First-principles data

Within r2SCAN, monoclinic Au5Ge2 (space group C2/c, monoclinic) is found to have a field gradient Vzz (Ge) of 5.23 ×10²¹ V/m², a field gradient's asymmetry (Ge) of 0.20, a quadrupole coupling size (Ge) of 24.8 MHz and a highest NQR line (Ge) of 4.12 MHz.

Within r2SCAN, Hf9Mo4Co (space group P63/mmc) is found to have a field gradient Vzz (Co) of 8.49 ×10²¹ V/m², a field gradient's asymmetry (Co) of 0.00, a quadrupole coupling size (Co) of 86.2 MHz and a highest NQR line (Co) of 18.5 MHz.

Within r2SCAN+U, orthorhombic Ac2FeSbO7 (space group Imma, orthorhombic) is found to have a field gradient Vzz (Fe) of -6.16 ×10²¹ V/m², a field gradient's asymmetry (Fe) of 0.16, a field gradient Vzz (Sb) of 12.8 ×10²¹ V/m², a field gradient's asymmetry (Sb) of 0.16, a quadrupole coupling size (Sb) of 168 MHz and a highest NQR line (Sb) of 50.2 MHz.

Sr4Au5Zn2 (space group P2/m) was studied in r2SCAN, where its field gradient Vzz (Zn) equals 6.25 ×10²¹ V/m², its field gradient's asymmetry (Zn) equals 0.21, its quadrupole coupling size (Zn) equals 18.4 MHz and its highest NQR line (Zn) equals 5.48 MHz.

Within r2SCAN+rVV10, monoclinic ZrSn2F8 (space group C2/m, monoclinic) is found to have a field gradient Vzz (Zr) of -12.3 ×10²¹ V/m², a field gradient's asymmetry (Zr) of 0.66, a quadrupole coupling size (Zr) of 52.4 MHz, a highest NQR line (Zr) of 14.7 MHz, a field gradient Vzz (Sn) of -15.8 ×10²¹ V/m² and a field gradient's asymmetry (Sn) of 0.49.

orthorhombic LiZrSbS4 (space group Imma, orthorhombic) was studied in r2SCAN, where its field gradient Vzz (Li) equals -0.023 ×10²¹ V/m², its field gradient's asymmetry (Li) equals 0.33, its quadrupole coupling size (Li) equals 0.022 MHz, its highest NQR line (Li) equals 0.011 MHz, its field gradient Vzz (Zr) equals -3.62 ×10²¹ V/m² and its field gradient's asymmetry (Zr) equals 0.02.

Within r2SCAN, La8CoZn2 (space group C2/m) is found to have a field gradient Vzz (Co) of 1.11 ×10²¹ V/m², a field gradient's asymmetry (Co) of 0.33, a quadrupole coupling size (Co) of 11.3 MHz, a highest NQR line (Co) of 2.39 MHz, a field gradient Vzz (Zn) of -2.81 ×10²¹ V/m² and a field gradient's asymmetry (Zn) of 0.45.

Within r2SCAN, Ca3Sc2(SeO3)6 (space group R-3c) is found to have a field gradient Vzz (Ca) of 1.62 ×10²¹ V/m², a field gradient's asymmetry (Ca) of 0.00, a quadrupole coupling size (Ca) of 1.60 MHz, a highest NQR line (Ca) of 0.343 MHz, a field gradient Vzz (Se) of -36.3 ×10²¹ V/m² and a field gradient's asymmetry (Se) of 0.16.

Within r2SCAN, hexagonal Zr6CuGa2 (space group P-62m, hexagonal) is found to have a field gradient Vzz (Cu) of 7.16 ×10²¹ V/m², a field gradient's asymmetry (Cu) of 0.00, a quadrupole coupling size (Cu) of 38.1 MHz, a highest NQR line (Cu) of 19.0 MHz, a field gradient Vzz (Ga) of 9.51 ×10²¹ V/m² and a field gradient's asymmetry (Ga) of 0.00.

rhombohedral ZrP2S6 (space group R3, rhombohedral) was studied in r2SCAN+rVV10, where its field gradient Vzz (Zr) equals -4.72 ×10²¹ V/m², its field gradient's asymmetry (Zr) equals 0.00, its quadrupole coupling size (Zr) equals 20.1 MHz and its highest NQR line (Zr) equals 6.03 MHz.

monoclinic CH5ClNO3PZn (space group P21/c, monoclinic) was studied in r2SCAN+rVV10, where its field gradient Vzz (N) equals 2.27 ×10²¹ V/m², its field gradient's asymmetry (N) equals 0.43, its quadrupole coupling size (N) equals 1.12 MHz, its highest NQR line (N) equals 0.961 MHz, its field gradient Vzz (Zn) equals 2.10 ×10²¹ V/m² and its field gradient's asymmetry (Zn) equals 0.80.

orthorhombic MgCo2B2 (space group Fddd, orthorhombic) was studied in r2SCAN, where its field gradient Vzz (Mg) equals 1.73 ×10²¹ V/m², its field gradient's asymmetry (Mg) equals 0.07, its quadrupole coupling size (Mg) equals 8.35 MHz, its highest NQR line (Mg) equals 2.50 MHz, its field gradient Vzz (Co) equals 4.16 ×10²¹ V/m² and its field gradient's asymmetry (Co) equals 0.30.